Computed values

Compound; Symmetry; Case; Functional; Remark; Result; experimental value
LaCuO3; R-3c; P_Cu, 1 out of 8; r2SCAN; -; N(E) within ~0.4 eV of E_F 0.254 states/eV per atom; -
Rh8Ni (110) surface; I4/mmm; 5.6 Å thick layer; r2SCAN; -; N(E) within ~0.2 eV of E_F 1.518 states/eV per atom; -
PbMn2Br6; C2/m; -; rVV10; -; bulk elastic modulus 21 GPa; -
HgTl4S2; P-1; As substituting for S, 1 in 10; HSE06; -; "computed widest DOS gap near the Fermi level E_F 0.457 eV; computed E_LUMO − E_HOMO 0.000 eV"; -
TiNi3Al4; I4/mmm; (100) surface, 3.9 Å film; r2SCAN; -; net magnetization 0.2 Bohr magnetons per atom; -
LuNiIn2; Cmcm; -; MACE-MPA-0 (machine-learned potential); -; "Voigt–Reuss–Hill shear modulus 30.37 GPa; Young's modulus (Voigt–Reuss–Hill average) 80.59 GPa; Γ-point frequency of the computational cell's topmost phonon branch 177.9 1/cm; Poisson's ratio (Hill) 0.327; polycrystalline longitudinal elastic wave velocity v_l 3.515 km/s; S-wave velocity of the polycrystalline material 1.782 km/s"; -
ordered Hf1.5Ti2.5Zn; Amm2; -; r2SCAN; -; "N(E) within ~0.4 eV of E_F 1.096 states/eV per atom; mixing energy relative to Ti4Zn and Hf4Zn in the I4/mmm structure 22.48 meV per atom"; -
CaSc4Ni5 (110) surface; P4/mmm; 9.0 Å thick layer; r2SCAN; -; N(E) within ~0.2 eV of E_F 0.620 states/eV per atom; -
CeNiB4; I4/mmm; -; PBEsol; -; enthalpy of formation -0.6 eV/atom; -
Hf3TaNb3C7; Cm; neutral V_C (site 5 of 7), 42 atoms per supercell, pure elements as reference; r²SCAN+D3(BJ)+SOC; doubtful: it includes the strain energy of another functional's geometry; defect formation enthalpy ΔH_f 0.9 eV; -
Ge6Si3C; I-4m2; -; r2SCAN; -; N(E) within ~0.4 eV of E_F 0.051 states/eV per atom; -
Ta5WAs6; Amm2; -; rVV10; doubtful: it includes the strain energy of another functional's geometry; enthalpy of formation -0.2 eV/atom; -
KScIn2Br6; R3; neutral V_Br (site 1 of 2), 30 atoms per supercell, pure elements as reference; PBEsol; -; defect formation enthalpy ΔH_f 3.2 eV; -
Fe2Co3; R-3m; (0001) surface, 8.1 Å film; HSE06; -; net magnetization 2.4 Bohr magnetons per atom; -
Bi5SbS4Te5; Cm; -; rVV10; -; average volume per atom 32 Å³/atom; -
InP (001) surface; P4_2/mnm; 6.2 Å thick layer; r2SCAN; -; computed band-gap energy 0.8 eV; InP (phase not stated): band gap 1.35 eV (p-type layer)